* InGaSSe (P3m1), Ge substituting for Ga (next to 1 Ga and 3 S), 1 in 8: PBE+D3(BJ) substitution energy 1.5 eV
* anatase HfO2 (I41/amd), neutral Hf vacancy, 30-atom cell, Hf-rich: PBE (remark: doubtful: it includes the strain energy of another functional's geometry) formation energy E_f 17.7 eV